Simulation summary

With LDA, we obtain for a two-dimensional (2D) nanosheet of Hf3VTe8 (R-3m) (2-layer stack) (remark: doubtful) a net moment of 0.12 μB per atom.
Calculations on a SrRu2O6(10-11) slab (P-31m) (6.8-Å-thick slab) with LDA yield an ionization potential of 4.67 eV.
Calculations on a (001) thin film of SrMgZn (slab thickness of about 8 Å, indexed in the ordered cell, Sr atoms nearest the surface replaced with Ba) with optPBE-vdW yield a work function of 2.51 eV.
Calculations on ordered Mg0.2Cd0.8O (I-4) with r²SCAN (remark: doubtful: it includes the strain energy of another functional's geometry) yield an energy of formation of -1.51 eV per atom.
Calculations on an ordered Mg0.5Zn0.5Ag(110) slab (Fm-3m) (11.3-Å-thick slab) with WC yield a density of states within about 0.2 eV of the Fermi level of 0.384 states/eV per atom.
With HISS, we obtain for a CsHgBrI2(110) slab (P21/m) (10.2-Å-thick slab) an ionization potential of 7.40 eV.
With r²SCAN, we obtain for a neutral O interstitial in BeH2 (I-42d) (48-atom cell, from the pure elements) a defect formation energy of -4.07 eV.
Calculations on a cadmium atom occupying a magnesium lattice site (Cd_Mg) in CaMgSn (Pnma) (25% Cd doping) with optB88-vdW yield a density of states within about 0.4 eV of the Fermi level of 0.200 states/eV per atom.
With GGA-PBEsol, we obtain for Sc3Bi2Se (C2/m) a density of states within about 0.4 eV of the Fermi level of 0.459 states/eV per atom.
With r²SCAN+D3(BJ), we obtain for a two-dimensional (2D) nanosheet of CaOBr (C2/m) (3-layer stack) (remark: doubtful) a mean electron mass of 0.89 electron masses.
With HSE, we obtain for a Ti3TaSn2(10-10) slab (P-3m1) (8.1-Å-thick slab) a work function of 4.28 eV.
Calculations on a nickel atom occupying a gold lattice site (Ni_Au) in Rh3AuZn4 (Pmmm) (1 out of 4) with r²SCAN+rVV10 yield a substitution energy of 0.24 eV.
With HSE06+D3(BJ), we obtain for a neutral Se-on-Mo antisite (next to 6 S) in NbMo3S7Se (Pm) (24-atom cell) a density of states within about 0.4 eV of the Fermi level of 0.104 states/eV per atom.
Calculations on the (10-10) surface of Nb2RhAl3 (P63/mmc) (9.0 Å film) with HSE12 yield a calculated band gap of 0.00 eV.
With GGA-PBEsol, we obtain for a neutral tantalum monovacancy (V_Ta) in Mg2FeTaO6 (R3) (40-atom supercell, referenced to the pure elements) (remark: not the ground state) a defect formation energy of 10.32 eV.
Calculations on Ta4Al2CN (P-3m1) with r²SCAN+D3(BJ) yield a density of states within about 0.4 eV of the Fermi level of 0.279 states/eV per atom.
With GGA-PBEsol, we obtain for a magnesium atom occupying a lithium lattice site (Mg_Li) (next to 4 Li and 4 Si) in Li2ZnSi (F-43m) (1 out of 16) a calculated gap between filled and empty levels of 0.000 eV.
Calculations on a cadmium atom occupying a magnesium lattice site (Cd_Mg) (13-fold site) in Mg2Hf2Pt3 (R3m) (1 out of 8) with HSE (remark: doubtful: it includes the strain energy of another functional's geometry) yield a substitution energy of 0.80 eV.
Calculations on an arsenic atom occupying a nitrogen lattice site (As_N) in Sr2RhAuN (P4/mmm) (1 out of 6) with LDA yield a density of states within about 0.4 eV of the Fermi level of 0.392 states/eV per atom.
With r²SCAN, we obtain for neutral boron at an interstitial site (B_i) in Mg5LaY2 (I4/mmm) (40-atom supercell, referenced to the pure elements) a defect formation energy of 0.24 eV.
With vdW-DF2, we obtain for CuGa2AsSe2 (I-4m2) a calculated gap between filled and empty levels of 0.000 eV.
Calculations on a gold atom occupying an yttrium lattice site (Au_Y) in rock-salt YN (Fm-3m) (1 out of 16) with GGA-PBEsol yield a lattice constant a of 4.841 Å, a mean distance from the doped site to its 6 nearest neighbours of 2.522 Å and a change in volume per atom of -0.956 %.
Calculations on a TiCoSn(10-10) slab (P63/mmc) (11.4-Å-thick slab) with r²SCAN-L yield a work function of 4.77 eV.
Calculations on HfZr3O8 (I-42m) with LAK yield a calculated widest gap near the Fermi level of 4.836 eV and a calculated gap between filled and empty levels of 4.836 eV.
With GGA-PBEsol, we obtain for Ta5NbRu6 (C2/m) a density of states within about 0.4 eV of the Fermi level of 0.673 states/eV per atom.
With HSE, we obtain for Hf5TiN6 (P2/m) a density of states within about 0.4 eV of the Fermi level of 0.281 states/eV per atom.
Calculations on a La4AgIn(110) slab (P4/mmm) (11.1-Å-thick slab) with r²SCAN+D3(BJ)-ATM yield a calculated band gap of 0.00 eV.
With GGA-PBEsol, we obtain for neutral tellurium on the sulfur site (Te_S) (site 4 of 4) in a sheet of W2MoS4Te2 (supercell of 27 atoms) (remark: doubtful) an ionization potential of 4.85 eV.
With r²SCAN+rVV10, we obtain for a silver atom occupying a copper lattice site (Ag_Cu) (6-fold site) in Cu4GaP10 (R3m) (1 out of 8) (remark: doubtful: it includes the strain energy of another functional's geometry) a substitution energy of 0.19 eV.
With PET-OMAD-S (machine-learned potential), we obtain for an Y2Sc2AlN5(100) slab (C2/m) (14.1-Å-thick slab) a surface energy of 2.72 J/m².
With GGA-PBEsol, we obtain for Sn2Sb3O10 (C2/m) an energy of formation of -1.47 eV per atom.
With SevenNet-0 (machine-learned potential), we obtain for CaMg2InO (P4/mmm) a bulk modulus of 80 GPa.